MS2 run on TiSi2O6 (C2) finished: theoretical band gap Eg = 4.67 eV
WC run on rhombohedral ZnSiPAs (R3m) finished: theoretical band gap Eg = 0.00 eV
PBE run on Ba2SrSn3O9 (Pmmm), on the lattice of Ba2SrTi3O9 finished: theoretical band gap Eg = 1.87 eV
PBEsol run on rhombohedral RuCo3Si4 (R3), +1.8% shear strain between [1-100] and [0001] finished: theoretical band gap Eg = 0.00 eV
HSE06@PBE run on trigonal HfSnSSe3 (P3m1) finished: theoretical band gap Eg = 1.20 eV
PBE0 run on ScIn2AlN4 (C2) finished: theoretical band gap Eg = 3.23 eV
HSE06 run on tetragonal Ni2Cu2N (P4/mmm), +1.6% uniaxial strain along [110] finished: theoretical band gap Eg = 0.00 eV
PBE run on monoclinic ordered TiSi0.75Ge0.25 (P2/m), +1% biaxial strain in the (100) plane finished: theoretical band gap Eg = 0.00 eV